Simulation summary

Formula, Space group, Functional, Result
AgZnGaS3, C2221, HSE06 hybrid DFT, net magnetization 0.00 μB per atom
Mg16SnTe18, P3, r2SCAN+rVV10, mass per unit volume 3.93 g/cm³; decomposition energy (negative if stable) 21 meV/atom; crystal binding energy relative to isolated atoms 3.14 eV/atom
CdI2-type GeS2, -, vdW-DF-cx, net magnetization 0.00 μB per atom
ordered In0.25Al0.75Sb, Pmm2, r2SCAN+rVV10, mass per unit volume 4.65 g/cm³; decomposition energy (negative if stable) 8 meV/atom; crystal binding energy relative to isolated atoms 3.35 eV/atom